Calculations on tetragonal Ni9Pt (space group P4/m) with r²SCAN yield a volume per atom of 11.1 Å³/atom. With r2SCAN+rVV10, we obtain for Ba7Ti8O24 (space group Pm-3m) a formation energy from the elements of -3.31 eV atom⁻¹. Calculations on monoclinic Cu7BeGe(0 0 1) (space group Cm) with r²SCAN yield a surface energy σ of 1.17 J m-2. With r²SCAN, we obtain for tetragonal BeGeAs2 (space group I-42d) a calculated band gap of 0.92 eV. With r²SCAN, we obtain for orthorhombic Li4MgCd2ZnTe4Br4 (space group Pmc2_1) a crystal density of 4.09 g/cm^3, a formation energy ΔE_cp relative to the most competing phases of 34 meV per atom and a cohesive energy (E_coh) of 2.81 eV atom⁻¹. With r²SCAN, we obtain for the (001) surface of K2Li2Zn3S5 (space group I-4) (another cut) (remark: may be polar) a surface energy σ of 0.88 J m-2. Calculations on monoclinic Y11W12SbO48 (space group Cm) with r2SCAN+U yield a volume per atom of 13.1 Å³/atom. Calculations on cubic CoAl2 (space group Fd-3m) (elements: metals) with r²SCAN yield a lowest E_f (antisite pair) of 1.68 eV. With r²SCAN, we obtain for Ca6La6NiGe11 (space group P21/m) a formation energy from the elements of -0.78 eV atom⁻¹. With r²SCAN, we obtain for monoclinic Ti2CoSi2 (space group C2/m) a volume per atom of 13.8 Å³/atom. With r²SCAN, we obtain for tetragonal HfZrAgH3 (space group P4/nmm) a formation energy from the elements of -0.43 eV atom⁻¹. With r2SCAN+rVV10, we obtain for tetragonal La4SnO4Cl2 (space group I4/mmm) a modulus of rigidity of 37 GPa and a Young's modulus (Y) of 94 GPa. Calculations on Ca3Ag3Zn8 (space group Immm) with r²SCAN yield a formation energy from the elements of -0.26 eV atom⁻¹. With HSE, we obtain for monoclinic Ga14RhSiN16 (space group Cm) a calculated band gap of 2.09 eV. With r²SCAN, we obtain for trigonal Ni2Cu5Sn6Sb2 (space group P-3m1) a volume per atom of 18.9 Å³/atom. With r2SCAN+rVV10, we obtain for the (100) surface of SiAs4Se8 (space group F-43m) a surface energy σ of 0.26 J m-2.